Compound & Symmetry & System & Method & Remark & Result \\
\hline
SrSn3 & R-3m & - & r2SCAN meta-GGA & doubtful: the cells may differ in a second way, such as a distortion that only some of them made, so their differences needn't come from the stated change & DOS near E$_{F}$ (about ±0.4 eV) 0.386 states/eV per atom \\
monoclinic C1 Hf4 N5 Zr2 & C2/m & oxygen on the nitrogen site (O$_{\mathrm{N}}$) (site 2 of 3), 1 in 15 & TM & - & DOS near E$_{F}$ (about ±0.4 eV) 0.287 states/eV per atom \\
trigonal Mn2 O6 Zn1 & P$\bar{3}$1m & neutral interstitial copper atom (Cu$_{\mathrm{i}}$), 27-atom cell & MS-PBEl & doubtful: the run may have ended in a false, metastable or unconverged electronic or spin state & DOS near E$_{F}$ (about ±0.4 eV) 0.410 states/eV per atom; spin polarisation near the Fermi level 66.02 %; net spin magnetisation per cell 15.42 μB; maximum local spin moment 2.627 μB \\
rhombohedral Au1 Co1 Sn6 & R$\bar{3}$ & nickel on the cobalt site (Ni$_{\mathrm{Co}}$), 1 in 4 & r²SCAN-L & - & DOS near E$_{F}$ (about ±0.4 eV) 0.475 states/eV per atom \\
ScNbSi & I4/mmm & neutral Si vacancy, 30-atom cell & r²SCAN+rVV10 & - & DOS near E$_{F}$ (about ±0.4 eV) 0.837 states/eV per atom \\
Zr4S2Se5Te & P3m1 & - & N12 & - & DOS near E$_{F}$ (about ±0.4 eV) 0.253 states/eV per atom \\
hexagonal Bi1 Mg14 Mn1 & P$\bar{6}$m2 & neutral native manganese interstitial (Mn$_{\mathrm{i}}$), 32-atom cell & DFT (PBEsol) & - & DOS near E$_{F}$ (about ±0.4 eV) 0.506 states/eV per atom; maximum local spin moment 3.721 μB \\
hexagonal Co1 Ru7 & P$\bar{6}$m2 & - & EV93 & - & DOS near E$_{F}$ (about ±0.4 eV) 0.896 states/eV per atom; spin polarisation near the Fermi level -3.67 %; maximum local spin moment 1.390 μB \\